DFT results

compound & space group & case & method & remark & result & measured \\
\hline
Li11Mg & P-6m2 & Cu substituting for Li (site 4 of 6), 1 in 44 & PET-OMAD-S (machine-learned potential) & - & substitutional energy 0.44 eV & - \\
WSSe & No. 164 & 2D slab, 2L & LDA & doubtful: it includes the strain energy of another functional's geometry & energy of cleavage 0.33 J/m² & - \\
Sc$_2$VN$_3$ & No. 164 & (10$\bar{1}$0) slab, t$_{film}$ = 5.3 Å & r2SCAN+D3(BJ) & - & surface energy 2.91 J/m² & - \\
rhombohedral potassium metaniobate & - & W atom occupying a Nb lattice site (WNb), substituted fraction x = 1/7 & rSCAN & - & theoretical largest eigenvalue gap in the neighborhood of the Fermi level 1.894 eV; theoretical occupied-unoccupied gap 0.000 eV & - \\
MgZnBr$_4$ & No. 10 & 2D slab, 1L & PBE+D3 & - & electron affinity 3.61 eV & - \\
RuNiSi$_4$ & No. 123 & (1 0 1) slab, t$_{film}$ = 6.4 Å & PBEsol & - & WF 5.06 eV & - \\
GaAlN$_2$ & No. 31 & (1 0 0) slab, t$_{film}$ = 9.5 Å & PBE & - & surface energy 1.93 J/m² & - \\
4H-zinc monoselenide & - & (10$\bar{1}$0) slab, t$_{film}$ = 6.9 Å & LDA & - & ionization potential 5.94 eV & ZnSe (F-43m): ionisation energy = 6.82 eV (vacuum-cleaved surface) \\
SnSSe & No. 156 & 2D slab, 4L & r2SCAN+D3(BJ) & doubtful & ionization potential 6.50 eV & - \\
BaCaZrTiO$_6$ & No. 216 & - & r2SCAN & - & highest Γ-point phonon frequency of the simulation cell 834.7 cm-1 & - \\
AuInSeTe & No. 160 & (11$\bar{2}$0) slab, t$_{film}$ = 6.8 Å & PBE & - & surface energy 0.19 J/m² & - \\
La$_2$Sc$_8$AlInN$_{12}$ & No. 12 & - & r2SCAN & - & hole effective mass (harmonic mean over directions) 0.514 m₀ & - \\
Si2CGe & Pmn21 & (100) surface, 10.1 Å film & LDA & - & average nearest-neighbour interatomic distance 1.982 Å; distance between the top and bottom atomic planes of the slab 9.618 Å; min. internuclear distance 1.792 Å & - \\
In$_2$GaAlSb$_4$ & No. 1 & neutral vacancy on the Al sublattice (VAl), 32 atoms per supercell, pure elements as reference & rev-vdW-DF2 & doubtful: it includes the strain energy of another functional's geometry & formation enthalpy 2.05 eV & - \\
CuAg$_3$O$_2$ & No. 166 & - & r2SCAN & - & V/N 16.6 Å³ per atom & - \\
La$_4$BiSb & No. 107 & Sn atom occupying a Sb lattice site (SnSb), substituted fraction x = 1/5 & PBEsol & doubtful: it includes the strain energy of another functional's geometry & substitutional energy 0.93 eV & - \\
Ni3In2Sb2 & Cm & (010) surface, 6.1 Å film & r2SCAN & doubtful: it includes the strain energy of another functional's geometry & surface energy 1.05 J/m² & - \\
TaWSe$_2$Te$_2$ & No. 187 & Nb atom occupying a W lattice site (NbW), substituted fraction x = 1/4 & rev-vdW-DF2 & - & lattice parameter a 3.494 Å; c-axis lattice parameter 13.56 Å; mean distance between the dopant and its 6 nearest neighbours 2.795 Å; volume change per atom 1.006 % & - \\
zirconium(III) nitride & No. 194 & - & PBEsol & - & formation energy -1.92 eV atom⁻¹ & ZrN (Fm-3m): formation enthalpy = -365.3 kJ/mol, or -1.8928 eV/atom (298.15 K) \\
SnGeSi$_{14}$ & No. 111 & Sb atom occupying a Si lattice site (SbSi) (site 5 of 5), substituted fraction x = 1/28 & PBEsol & - & substitutional energy 0.74 eV & - \\
ZnCd$_3$O$_4$ & No. 221 & - & PBE & - & highest Γ-point phonon frequency of the simulation cell 400.8 cm-1 & - \\
VMoH & Cm & (010) surface, 4.7 Å film & r2SCAN & - & WF 3.86 eV & - \\
GeAsSe & - & neutral Se-on-Ge antisite (site 1 of 2) in a sheet, 24-atom cell & PBE+D3(BJ) & doubtful & ionization potential 4.93 eV & - \\
IrPt$_3$Ge$_2$Si$_2$ & No. 6 & As atom occupying a Ge lattice site (AsGe) (next to 2 Ge, 1 Ir and 5 Pt), 25% As substitution & revPBE & - & DOS within ~0.4 eV of E$_F$ 0.303 states/eV per atom & - \\
hexagonal chromium disilicide & - & neutral Cr-on-Si antisite (CrSi), periodic cell with 27 atoms & r2SCAN & - & cell spin magnetic moment 2 μB; highest spin magnetic moment among all atomic sites 2.671 μB & - \\
tetragonal palladium difluoride & - & (0 0 1) slab, t$_{film}$ = 3.5 Å & PBEsol & - & theoretical band gap E$_g$ 0.00 eV & - \\
W$_2$Mo & No. 12 & - & PBE & - & lattice parameter a 10.05 Å; unit cell dimension b 3.174 Å; c-axis lattice parameter 6.344 Å; calculated density 16.04 g/cm³; average nearest-neighbour interatomic distance 2.747 Å; lattice angle β of the conventional cell 108.4 ° & - \\
MgZnGeSiN4 & P1 & - & LDA & doubtful: the cell isn't fully relaxed & hole effective mass (harmonic mean over directions) 1.273 m₀; excess enthalpy over a mechanical mixture of P21 Zn$_2$GeSiN$_4$ and P21 Mg$_2$GeSiN$_4$ -3.338 meV per atom & - \\
SiGe$_5$N$_8$ & No. 6 & neutral vacancy on the N sublattice (VN) (site 1 of 8), 28 atoms per supercell, pure elements as reference & PBE & doubtful & formation enthalpy 2.24 eV & - \\
CdZnNF & P3m1 & (11-20) surface, 8.5 Å film & PBE & - & ionization potential 4.62 eV & - \\
In$_3$PSb$_2$ & No. 119 & (1 0 0) slab, t$_{film}$ = 4.5 Å & PBE & - & ionization potential 4.73 eV & - \\
Ga8Te3Se3S2 & P3m1 & neutral Ga vacancy (site 2 of 8), 48-atom cell, from the pure elements & PET-OMat-S+D3(BJ) (machine-learned potential) & - & formation enthalpy 1.62 eV & - \\